Calculated properties

When α-PbO<sub>2</sub>-structured TiO<sub>2</sub> with 2 Y_Ti and 1 Mo_Ti substitutions in 16 formula units (energetically preferred among sampled configurations, mechanically free) is calculated with PBEsol (remark: the same calculation in r2SCAN+rVV10 missed its lab check; the rutile cell is partly reconstructed; the rutile cell can't hold a distortion that may lower it; the α-PbO2-type cell is partly reconstructed; these methods wrongly put other TiO2 phases below rutile; the α-PbO2-type cell's phonons weren't tested), the total-energy difference (this phase minus rutile) is -74.2 meV per formula unit.
We ran PBEsol at r2SCAN's lattice on Al on the Hf site complexed with N on the O site in ferroelectric orthorhombic HfO<sub>2</sub> (net charge +3, oxygen site of coordination number 3, defect symmetry C1) and found that its average distance between the defect N atom and 2 neighboring O atoms is 1.348 Å and its average distance between the defect Al atom and 3 neighboring O atoms is 1.834 Å.
When S at a vacancy trap on the C sublattice of WC (space group P-6m2) (S coordination: 6 W + 8 C, incl. E<sub>f</sub> of the C vacancy, μ_S from S<sub>2</sub>(g), μ_C from elemental C) is calculated with PBEsol on rescaled r2SCAN geometries (remark: not checked against measurements), the solution energy without ZPE correction is -0.11 eV and the solution energy including r2SCAN zero-point energy is -0.04 eV.
When a wurtzite-phase ZnO (0001) layer between two grounded N-terminated TiN (111) contacts (film with 8 cation planes, rocksalt TiN coherently strained to it, no domain walls) is calculated with LDA on r2SCAN+rVV10 geometries (remark: the same calculation in HSE06 missed its lab check; an electrode reconstructed; an interface reacted; a band edge may be pinned at the Fermi level), the electron injection barrier at the electrode from which the polarization points away is 0.38 eV, the φ<sub>Bn</sub> at the interface where P points from the film into the electrode is 0.06 eV, the hole injection barrier at the electrode from which the polarization points away is 0.38 eV and the depth of the valence-band maximum below the electrode Fermi level (P toward the interface) is 0.70 eV.
When an O atom (bonded to 1 In and 3 Zn; 3.50 Å from the defect) at an O vacancy holding two H (charge +2; as one H on metal and a hydroxyl; the missing O was bonded to 1 In and 3 Zn; nearest metals In at 1.9 Å, Zn at 2.2 Å, Zn at 2.2 Å, Zn at 2.3 Å and In at 3.3 Å) in amorphous indium-zinc oxide (1:3 In:Zn) is calculated with LAK on r2SCAN geometries (remark: such values missed their lab check; a learned potential made the glass), the ¹⁷O quadrupole coupling C_Q (eQV_zz/h) is 1.94 MHz.
We ran RPBE ΔSCF on r2SCAN+rVV10 geometries on a surface Ta atom (bonded to 10 Ta, and to Al of the adsorbate; level with the adsorbate-free surface's top heavy atom; one of 2 alike) beside the adsorbed product of the step AlMe2* → AlMe* + Me* (earlier: AlMe3 monomer dissociates at its bond to Me) on pristine Ta(110) (coverage 0.81 × 10¹⁴ cm⁻²) (remark: its lab check passed, but had no case like this; the product may have lower forms) and found that its BE(Ta 4f7/2) relative to the Fermi edge with single-line experimental calibration is 21.66 eV and its binding energy offset of the tantalum 4f7/2 photoemission peak from the substrate's own peak is 0.09 eV.
We ran r2SCAN with HSE06 band edges + a polaron self-interaction correction on Ga on the C site in Si<sub>2</sub>CN<sub>4</sub> (space group Aea2) (for atomic reservoirs at Δμ(Ga) = -1.3 eV and Δμ(C) = 0 eV, zero being the pure element) (remark: the host itself is unstable; the chemical potentials are unsure; not converged with the cell's size; not checked against measurements) and found that its E<sub>f</sub>(q = 0, E<sub>F</sub> = E<sub>VBM</sub>) is 4.63 eV.
When gaseous MoF2Cl (name: chlorodifluoromolybdenum) is calculated with G0W0@ωB97X-D3(BJ)//ωB97X-D3(BJ) (remark: not checked against measurements), the BE of occupied level 7 (levels counted from the highest, degeneracies grouped) is 13.5 eV, the BE of occupied level 8 (levels counted from the highest, degeneracies grouped) is 13.7 eV, the BE of occupied level 9 (levels counted from the highest, degeneracies grouped) is 15.2 eV, the BE of occupied level 10 (levels counted from the highest, degeneracies grouped) is 15.7 eV, the BE of occupied level 11 (levels counted from the highest, degeneracies grouped) is 16.4 eV and the BE of occupied level 12 (levels counted from the highest, degeneracies grouped) is 16.7 eV.
When Ta on the Hf site complexed with a H interstitial defect in HfZrO<sub>4</sub> (space group Pc) (polar o-phase, (001) planes stacked Hf/Zr/Hf/Zr, q = -2) is calculated with r2SCAN (remark: such values missed their lab check, which had only other elements; the frozen core may make Hf's shifts 10 to 20% too large), the initial-state Hf 4f core-level binding energy shift relative to the pristine crystal for an atom 2.6 Å from the defect center is -0.29 eV and the initial-state Hf 4f core-level binding energy shift relative to the pristine crystal for an atom 4.7 Å from the defect center is -0.44 eV.
When a Ga atom (bonded to 4 O and 1 H; to 5 O without the defect; 1.85 Å from the defect) at an O vacancy holding two H (charge 0; as two H on metals; the missing O was bonded to 1 In and 2 Ga; nearest metals In at 1.9 Å, Ga at 2.0 Å, Ga at 2.5 Å, Ga at 3.2 Å and Ga at 3.6 Å) in amorphous InGaZnO_x (In/Ga/Zn molar ratio 2/3/1) is calculated with r2SCAN (remark: not checked against measurements; a learned potential made the glass; includes a lasting rearrangement of the glass; with the core hole its sign may differ), the Ga 1s binding energy shift in the initial-state approximation, relative to the Ga mean in the pristine film is 0.24 eV and the ΔE<sub>B</sub>(Ga 1s, initial state) with respect to the same site in the defect-free cell is -0.02 eV.
We ran r2SCAN on a Ga atom (bonded to 5 O and 1 H; to 5 O without the defect; 2.10 Å from the defect) at an O vacancy with two H 3.5 and 4.1 Å away (charge 0; as two H on metals; the missing O was bonded to 1 In and 2 Ga; the metals nearest to the vacant site are Ga at 2.0 Å, In at 2.0 Å, Ga at 2.3 Å, In at 3.0 Å and In at 3.5 Å) in amorphous indium-gallium oxide (1:2 In:Ga) (remark: not checked against measurements; a learned potential made the glass; with the core hole its sign may differ) and found that its Ga 1s binding energy shift in the initial-state approximation, relative to the Ga mean in the pristine film is 0.26 eV and its ΔE<sub>B</sub>(Ga 1s, initial state) with respect to the same site in the defect-free cell is 0.03 eV.
When the reaction ScCp2Cl(g) + 5/2 SiH3N(CH3)2(g) → ScSi(s) + 25/4 C2H4(g) + SiH3Cl(g) + 5/2 HCN(g) + 1/2 SiH4(g) is calculated with ωB97M-V with measured sublimation enthalpies and rev-vdW-DF2's formation energy of the solid (remark: this method missed its lab check), the ΔH_298K for the reaction is 7.46 eV.